{"compound": "cubic Ba2SrMg", "space_group": "F-43m", "method": "MACE-MPA-0 (machine-learned potential)", "bulk modulus B [GPa]": 11}